First-principles data

non-crystalline In–Ga–Zn oxide with [In]:[Ga]:[Zn] = 1:1:4, O atom (bonded to 2 In and 2 Zn; 3.20 Å from the defect) at interstitial H (charge -1; as H on metal; nearest metals Zn at 1.6 Å, Zn at 1.9 Å, Zn at 2.6 Å, Zn at 2.8 Å and Zn at 2.9 Å)
functional: r2SCAN
remark: not checked against measurements; a learned potential made the glass; usually not the lowest form at this charge; includes a lasting rearrangement of the glass; without the cell's charged background, about 0.2 eV higher per unit of positive charge; with the core hole its sign may differ
initial-state contribution to the O 1s binding energy shift from the average over O atoms in the defect-free film: 0.13 eV
O 1s BE shift (initial state only, same atom, defective minus pristine): -0.01 eV

CH3-terminated amorphous SiO2 (4.1 Si-CH3 nm⁻²), C atom (in C6H10; bonded to 2 C, and to Si of the surface) of reacted 3-hexyne (turned into C7H13 (with CH3 from the slab, on Si)), coverage 0.69 per nm²
functional: PBEsol ΔSCF on r2SCAN+rVV10 geometries
remark: not checked against measurements; one small patch, and a learned potential made the glass; other products may be lower
core-level C 1s binding-energy shift (relative to C bonded to 2 C in gaseous hexyne): -1.22 eV

short-circuited TiN(111)/Al0.67Sc0.33N(0001)/TiN(111) capacitor with a wurtzite film and Ti-terminated electrodes, 8 cation planes thick, ordered alloy with zigzag chains of the rarer cation, at -2% biaxial strain, rock-salt TiN strained to fit the film, abrupt single-domain model
functional: r2SCAN+rVV10
remark: not checked against measurements; the electrode is strained by up to 7.5%
internal electric field along the film normal (positive along the polarization): 6.7 MV/cm

wurtzite GaN with Li on 8.33% of the cation sites and Hf on 16.7% of the cation sites, stress-free, one quasi-random Ga36Hf8Li4N48 cell
functional: HSE06
remark: not checked against measurements
stiffened longitudinal acoustic velocity along c: 6.44 km/s

gas-phase oxidative addition MoCp(CO)(NO) + SiH2Cl2 → MoH(SiHCl2)Cp(CO)(NO)
functional: ωB97X-D3(BJ)
remark: the bond is only partly broken in the product
q(Mo) (Hirshfeld, product): 0.34 e

bare, unpassivated (100) TiN, C atom (bonded to 2 H, C and Al, and to Ti of the surface) of intact adsorbed AlEt3, coverage 0.86 per nm²
functional: RPBE ΔSCF on r2SCAN+rVV10 geometries
remark: its lab check passed, but had no case like this; the hole is probably overscreened in this small cell
binding energy of the C 1s photoemission line (zero at the Fermi level, calibrated using one measured line): 284.64 eV

orthorhombic GeSe, Se-site Sn (Sn_Se)
functional: r2SCAN+rVV10
dNN(Sn–Ge) at q = 0: 2.68 Å
Sn displacement from the ideal lattice site, charge state 0: 0.13 Å
dNN(Sn–Ge) at q = -1: 2.67 Å
Sn displacement from the ideal lattice site, charge state -1: 0.17 Å
dNN(Sn–Ge) at q = -2: 2.65 Å
Sn displacement from the ideal lattice site, charge state -2: 0.05 Å

β-Si3N4, N-site S (S_N), on the N site with 3 Si neighbours at a mean 1.74 Å, net spin 1 μB at charge -2 and 0 μB at charge -3, in a metastable form at charge -2
functional: r2SCAN
remark: it has rearranged away from the named sites; one charge is never the lowest (negative U); a lower electronic state was found; such values missed their lab check
emission linewidth at 0 K for hole capture by the -3 charge state: 0.46 eV

HCO* ⟶ CO* + H* dissociation on the mixed Ru/Si-terminated (110) facet of RuSi (CsCl type)
functional: optB88-vdW//rev-vdW-DF2
remark: the same calculation in rev-vdW-DF2 missed its lab check; the saddle is mainly another motion than the bond's breaking
transition-state energy relative to the adsorbed reactant: 0.40 eV

the gas-phase dissociative ionization e⁻ + GeMe(OMe)2 → Ge(OMe)2 + CH3⁺ + 2 e⁻
functional: ωB97M-V//ωB97X-D3(BJ)
remark: not checked against measurements
thermochemical reaction threshold ΔE(0 K): 10.66 eV

gaseous Mo(PF3), name: (trifluorophosphine)molybdenum
functional: PBE0-D3(BJ)//ωB97X-D3(BJ)
remark: not checked against measurements; a ground state's spin is unsure
vertical ionisation energy (VIE): 6.84 eV
IE_ad: 6.21 eV
EA (vertical): 0.78 eV
adiabatic electron affinity (AEA): 0.86 eV
anion vertical electron detachment energy (VEDE): 0.95 eV

dissociative ionization of gaseous TiFCl2 into TiFCl + Cl⁺ + 2 e⁻ by electron impact
functional: PBE0-D3(BJ)//ωB97X-D3(BJ)
remark: not checked against measurements
thermochemical reaction threshold ΔE(0 K): 17.62 eV

gas-phase reaction ZnCl(NHiPr) → ZnHCl + HN=CMe2
functional: PBE0-D3(BJ)
imaginary frequency of the transition state (absolute value): 738 1/cm
dTS(C-H), breaking bond: 1.649 Å
dTS(Zn-N), breaking bond: 1.984 Å
r‡(Zn···H), forming: 1.682 Å

atomic H adsorbed on bare Ru(10-10), coverage 1.09 per nm²
functional: RPBE
remark: the same calculation in r2SCAN+rVV10 missed its lab check
E_ads (negative for stable adsorption): -2.71 eV
energy of adsorption from half an isolated H2 molecule: -0.42 eV

neutral Li atom interacting with a neutral Zr atom in vacuum, lowest electronic state found, relative to the separate atoms
functional: scalar-relativistic LDA
remark: not checked against measurements
pair potential V(r) at r = 0.35 Å: 764.0 eV
pair potential V(r) at r = 0.4 Å: 550.9 eV
pair potential V(r) at r = 0.45 Å: 402.2 eV
pair potential V(r) at r = 0.5 Å: 298.4 eV
pair potential V(r) at r = 0.6 Å: 173.0 eV
pair potential V(r) at r = 0.7 Å: 106.8 eV

zincblende SiC, C-site O (O_C), charge +1, 1 unpaired electron, no free-carrier scattering, 1e20 defects/cm³
functional: PBEsol (partly with r2SCAN force constants) + T-matrix and Boltzmann transport
remark: the same calculation in r2SCAN missed its lab check on dopants that give free carriers; the defect's scattering is probably a little low; leaves out scattering by the defect's spin or reorientation
average inverse relaxation time for phonon-defect scattering at 2 THz (force-constant change ΔK only): 0.31 ns⁻¹
average inverse relaxation time for phonon-defect scattering at 3 THz (force-constant change ΔK only): 2.2 ns⁻¹
average inverse relaxation time for phonon-defect scattering at 4 THz (force-constant change ΔK only): 14 ns⁻¹
average inverse relaxation time for phonon-defect scattering at 6 THz (force-constant change ΔK only): 250 ns⁻¹
average inverse relaxation time for phonon-defect scattering at 8 THz (force-constant change ΔK only): 56 ns⁻¹
average inverse relaxation time for phonon-defect scattering at 12 THz (force-constant change ΔK only): 92 ns⁻¹

Ir in Fm-3m, freestanding (110) thin film (t = 3 nm), 22 atomic layers, 300 K, current along [1-10], by projection on atomic spheres
functional: r2SCAN
layer-resolved ballistic conductance fraction (layer 1 from the top): 6.6 %
layer-resolved ballistic conductance fraction (layer 2 from the top): 5.4 %
layer-resolved ballistic conductance fraction (layer 3 from the top): 3.9 %
layer-resolved ballistic conductance fraction (layer 4 from the top): 4.1 %
layer-resolved ballistic conductance fraction (layer 5 from the top): 4.2 %
layer-resolved ballistic conductance fraction (layer 6 from the top): 4.1 %

[Cu(NO3)(H2O)5]⁺ = [Cu(NO3)(OH)(H2O)3] + H2O + H⁺ (aqueous), ligand, in any protonation state: nitrate
functional: PBE0-D3(BJ)/SMD//B3LYP-D4 with 12 explicit outer waters
remark: the same calculation in ωB97M-V/SMD missed its lab check; the method's mean absolute error on like measurements is 2.2 log units
ionisation constant pKa at 25 °C: 4.4

Ag_Al in RuAl(100) (Al termination, depth 5.8 Å)
functional: RPBE on rescaled rev-vdW-DF2 geometries
remark: the same calculation in rev-vdW-DF2 missed its lab check on pure metals
Ag_Al defect formation energy with chemical potentials from solid Ag and solid Al: 3.45 eV

gaseous Cr(CO)5(NH3)
functional: PBE0-D3(BJ)
shortest Cr-C bond in the coordination sphere of the central atom: 1.833 Å
longest center-to-ligand Cr-C distance: 1.884 Å
Cr-N bond length (central atom to ligand): 2.197 Å
IAO net atomic charge on the central chromium atom: 0.35 e
q(Cr) of the central atom from Bader analysis: 1.18 e

interstitial H near the interface of amorphous HfO2 on amorphous In3GaZn2O8, 6.3 Å into the amorphous In3GaZn2O8 from interface 1, bonded to 1 O at charge +1, bonded to 2 In at charge -1
functional: HISS
remark: one site in one model; one charge is only metastable; the same calculation in HSE06 missed its lab check
E(+1/0) − EV, with EV of amorphous In3GaZn2O8: 5.88 eV

rutile SnO2, Sn-site Y (Y_Sn), charge -1, no free-carrier scattering, 1e20 defects/cm³
functional: PBEsol (partly with r2SCAN force constants) + T-matrix and Boltzmann transport
remark: the same calculation in r2SCAN missed its lab check on dopants that give free carriers; the defect's scattering is probably a little low
in-plane (⊥ c) lattice thermal conductivity at 300 K: 28.6 W/(m·K)
κL ∥ c at 300 K: 42.2 W/(m·K)

gas-phase dissociative ionization e⁻ + HfF4(py) → HfF4 + pyridine⁺ + 2 e⁻, py: pyridine
functional: ωB97M-V//ωB97X-D3(BJ)
remark: not checked against measurements
thermochemical reaction threshold ΔE(0 K): 10.25 eV

gas-phase reaction InMe2(StBu) → InMe2 + StBu
functional: a collision-limit estimate on CCSD(T)//PBE0-D3(BJ)
remark: not checked against measurements
upper bound on log10(k∞/s⁻¹) at 200 °C: -15.4
upper bound on log10(k∞/s⁻¹) at 300 °C: -9.3
upper bound on log10(k∞/s⁻¹) at 400 °C: -5.0

the reaction Ir(CH2CHCH2)3* + H* → Ir(CH2CHCH2)2* + CH3CHCH2* on Al/Ir-terminated IrAl(110)
functional: optB88-vdW//rev-vdW-DF2
remark: the same calculation in rev-vdW-DF2 missed its lab check; only an estimate, as no saddle converged
ETS − EIS, with the reactants adsorbed separately as the initial state: 1.01 eV

an isolated pair of neutral Ga and Pd atoms, lowest electronic state found, the interaction energy over the bare nuclei's repulsion
functional: scalar-relativistic r2SCAN
remark: not checked against measurements
screening function χ at an internuclear separation of 0.3 Å: 0.130
screening function χ at an internuclear separation of 0.35 Å: 0.102
screening function χ at an internuclear separation of 0.4 Å: 0.0808
screening function χ at an internuclear separation of 0.45 Å: 0.0656
screening function χ at an internuclear separation of 0.5 Å: 0.0524
screening function χ at an internuclear separation of 0.6 Å: 0.0330

bare Cu(111), reaction RuO4 → RuO3* + O* at a full inhibitor layer of ethanethiol (bound by EtSH → C2H5S* + ½ H2; 6.1 per nm²), less one molecule per cell,, 1.48 nm² cell
functional: r2SCAN+rVV10
remark: not checked against measurements
ΔE_rxn (separated reactants → adsorbed products): -2.50 eV

RhH(CO)3(ads) → RhH(CO)2(ads) + CO(ads) on Rh(111)
functional: rev-vdW-DF2
dTS(Rh-O), breaking bond: 2.68 Å
TS imaginary mode frequency with a frozen slab (absolute value): 67 1/cm
transition-state net Bader charge of the adsorbate: -0.43 e
ZPE(TS) − ZPE(reactant state): -0.02 eV

non-crystalline In–Ga–Zn oxide with [In]:[Ga]:[Zn] = 5:1:6, In atom (bonded to 5 O; 2.82 Å from the defect) at interstitial H (charge +1; as a hydroxyl; nearest metals In at 2.6 Å, In at 2.6 Å, In at 2.7 Å, In at 2.8 Å and Zn at 3.5 Å)
functional: r2SCAN
remark: not checked against measurements; a learned potential made the glass; includes a lasting rearrangement of the glass; without the cell's charged background, about 0.2 eV higher per unit of positive charge; with the core hole its sign may differ
initial-state contribution to the In 1s binding energy shift from the average over In atoms in the defect-free film: 0.13 eV
In 1s BE shift (initial state only, same atom, defective minus pristine): -0.06 eV

Y_Hf at the 180° domain wall on (010) in polar orthorhombic Hf0.5Zr0.5O2 (space group Pca2_1), with the tetragonal pattern kept and the polar layers in register, cations ordered in planes that alternate along c, at -2% biaxial strain across the polar axis, charge -1, defect at (0, 0, 0) of the non-polar parent's cell, one defect per 53 Å² of wall, wall moving with oxygen staying in its cation tetrahedron
functional: LDA on r2SCAN+rVV10 geometries
remark: not checked against measurements
clean-wall barrier for an equal wall area: 0.204 eV

gas-phase dissociation nBuOH → CH3CH2CH2CH2O + H, parent molecule: 1-butanol
functional: r2SCAN-D4//ωB97X-D3(BJ)
remark: not checked against measurements
ΔE_diss(0 K): 4.12 eV

non-crystalline In–Ga–Zn oxide with [In]:[Ga]:[Zn] = 1:2:1, In atom (bonded to 5 O and 1 H; to 5 O without the defect; 1.95 Å from the defect) at an O vacancy holding two H (charge +2; as one H on metal and a hydroxyl; the missing O was bonded to 1 In, 2 Ga and 1 Zn; nearest metals Zn at 1.8 Å, In at 2.0 Å, Ga at 2.4 Å, Ga at 2.8 Å and Ga at 3.2 Å)
functional: HSE06 on r2SCAN geometries
remark: such values missed their lab check, which had only other elements; a learned potential made the glass; includes a lasting rearrangement of the glass; the sign means little, as η is near 1
indium-115 quadrupolar coupling C_Q: 109 MHz